Simulation summary

BeNaAs [P-6m2] by r2SCAN -> formation energy -0.5 eV per atom
CaSrS2 [R-3m] by PBEsol -> formation energy -2.2 eV per atom
Be2SSe [I-42d] by vdW-DF3-opt1 (remark: doubtful: it includes the strain energy of another functional's geometry) -> formation energy -1.1 eV per atom
ZrSb2 [I4/mcm] by r2SCAN -> formation energy -0.6 eV per atom
Ti4Ag [I4/mmm] by r2SCAN -> formation energy 0.0 eV per atom
BiLaNa2Se4 [P2/m] by SOGGA11 -> formation energy -1.2 eV per atom
K2GaF5 [P4/mmm] by LDA -> formation energy -3.0 eV per atom
Ca4O3F2 [C2/m] by PBEsol+D3 -> formation energy -3.6 eV per atom
HfCa6O8 [Fm-3m] by PBEsol -> formation energy -3.2 eV per atom
InHgAgS3 [Cm] by SCAN+rVV10 -> formation energy -0.4 eV per atom
SnAlSe3 [P-31m] by rVV10 -> formation energy -0.5 eV per atom
YNiRh [P-6m2] by PBEsol -> formation energy -0.5 eV per atom
In2Fe2LaB [P4/mmm] by PBEsol -> formation energy -0.2 eV per atom
KCsAsH [P3m1] by BEEF-vdW -> formation energy -0.3 eV per atom
InGaYP3 [P63mc] by PBEsol -> formation energy -0.5 eV per atom
CuAu2BiIn [P3m1] by rev-vdW-DF2 (remark: doubtful: it includes the strain energy of another functional's geometry) -> formation energy 0.0 eV per atom
SnCaSSe [Pmm2] by optB88-vdW (remark: doubtful) -> formation energy -1.5 eV per atom
CuGeTe [Pmn21] by optPBE-vdW -> formation energy 0.1 eV per atom
CdMg5Se6 [Cm] by r2SCAN -> formation energy -1.3 eV per atom
CaRbCsFI3 [Imm2] by PBEsol -> formation energy -2.1 eV per atom
AgRb3O2 [Ibam] by r2SCAN -> formation energy -1.0 eV per atom
Ge2S3Te [P3m1] by r²SCAN+rVV10 -> formation energy -0.2 eV per atom
scheelite-type WBaO4 [I41/a], initial structure: I41/a by LAK (remark: doubtful: it includes the strain energy of another functional's geometry) -> formation energy -3.0 eV per atom [experimental value: formation enthalpy = -407.7 kcal/mol (298 K)]
RbGeH3 [R3m] by HSE06 -> formation energy -0.1 eV per atom
GaTa3 [P4/mmm] by HSE06 -> formation energy -0.2 eV per atom
ZnInTlSiTe4 [I222] by AM05+SOC (remark: doubtful: it includes the strain energy of another functional's geometry) -> formation energy -0.2 eV per atom
PdPtFeV [I-4m2] by PET-OMat-S (machine-learned potential) -> formation energy -0.3 eV per atom
Hg6BeSe5Te2 [R3m] by r2SCAN -> formation energy -0.3 eV per atom
Sc2O2Te [P-3m1] by HSE06 (remark: doubtful: it includes the strain energy of another functional's geometry) -> formation energy -2.9 eV per atom
Cd3SnTe4 [I-42m] by PBEsol -> formation energy -0.2 eV per atom
MgSrS2O8 [R-3] by MACE-MPA-0 (machine-learned potential) -> formation energy -2.2 eV per atom
Hf3Pd [P4/mmm] by PET-OMat-S (machine-learned potential) -> formation energy -0.4 eV per atom